Computed values

[HSE06 on r2SCAN geometries] amorphous In-Ga-Zn oxide (In:Ga:Zn = 10:1:1), O atom (bonded to 4 In; 3.41 Å from the defect) (the higher in coupling of 2 such) at an O vacancy (charge +2; the missing O was bonded to 2 In and 1 Zn; nearest metals Zn at 2.2 Å, In at 2.3 Å, In at 2.9 Å, Ga at 3.0 Å and In at 3.6 Å) (remark: such values missed their lab check; a learned potential made the glass): ¹⁷O QCC (C_Q) = 3.14 MHz
[HSE06 on r2SCAN geometries] In-Ga-O in the amorphous phase (In:Ga at. ratio 1:2), O atom (bonded to 1 In and 2 Ga at 1.83 to 2.22 Å), defect-free, quenched sample 4 (remark: such values missed their lab check; a learned potential made the glass): ¹⁷O QCC (C_Q) = 4.27 MHz
[DFT-r2SCAN] amorphous In-Zn oxide (In:Zn = 2:1), O atom (bonded to 4 In; 3.71 Å from the defect) at an O vacancy holding one H (charge +1; as H on metal; the missing O was bonded to 2 In and 2 Zn; nearest metals Zn at 1.8 Å, Zn at 2.0 Å, In at 2.1 Å, In at 3.0 Å and In at 3.7 Å) (remark: such values missed their lab check; a learned potential made the glass; includes a lasting rearrangement of the glass): ¹⁷O QCC (C_Q) = 3.16 MHz, EFG asymmetry parameter η = 0.34
[DFT-r2SCAN] amorphous In-Ga-Zn oxide (In:Ga:Zn = 3:2:1), O atom (bonded to 3 In and 1 Ga; 3.15 Å from the defect) at an O vacancy (charge +2; the missing O was bonded to 4 In; nearest metals In at 2.2 Å, In at 2.4 Å, In at 2.5 Å, In at 2.5 Å and In at 3.0 Å) (remark: such values missed their lab check; a learned potential made the glass): ¹⁷O QCC (C_Q) = -1.98 MHz, EFG asymmetry parameter η = 0.53
[LAK on r2SCAN geometries] In-Ga-O in the amorphous phase (In:Ga at. ratio 1:5), O atom (bonded to 3 Ga; 3.66 Å from the defect) at an O vacancy (charge 0; the missing O was bonded to 3 Ga; nearest metals Ga at 1.4 Å, Ga at 1.6 Å, Ga at 2.8 Å, Ga at 3.2 Å and Ga at 3.4 Å) (remark: such values missed their lab check; a learned potential made the glass): ¹⁷O QCC (C_Q) = 5.61 MHz
[DFT-r2SCAN] Ga-Zn-O in the amorphous phase (Ga:Zn at. ratio 5:1), O atom (bonded to 2 Ga and 1 Zn; 2.92 Å from the defect) at an O vacancy holding one H (charge -1; as H on metal; the missing O was bonded to 3 Ga; nearest metals Ga at 1.9 Å, Ga at 2.0 Å, Ga at 2.5 Å, Ga at 2.9 Å and Zn at 3.0 Å) (remark: such values missed their lab check; a learned potential made the glass; metals trap two of the electrons; includes a lasting rearrangement of the glass): ¹⁷O QCC (C_Q) = 3.05 MHz, EFG asymmetry parameter η = 0.68
[LAK on r2SCAN geometries] Ga-Zn-O in the amorphous phase (Ga:Zn at. ratio 2:1), O atom (bonded to 2 Ga and 1 Zn; 3.76 Å from the defect) at interstitial H (charge +1; as a hydroxyl; nearest metals Ga at 2.5 Å, Ga at 2.6 Å, Ga at 2.7 Å, Zn at 2.9 Å and Ga at 2.9 Å) (remark: such values missed their lab check; a learned potential made the glass; includes a lasting rearrangement of the glass): ¹⁷O QCC (C_Q) = 4.82 MHz
[HSE06 on r2SCAN geometries] Ga-Zn-O in the amorphous phase (Ga:Zn at. ratio 1:1), O atom (bonded to 2 Ga and 1 Zn; 2.94 Å from the defect) at an O vacancy holding one H (charge -1; as H on metal; the missing O was bonded to 1 Ga and 3 Zn; nearest metals Zn at 1.7 Å, Zn at 1.9 Å, Ga at 2.2 Å, Zn at 2.6 Å and Ga at 3.2 Å) (remark: such values missed their lab check; a learned potential made the glass; metals trap two of the electrons): ¹⁷O QCC (C_Q) = 5.61 MHz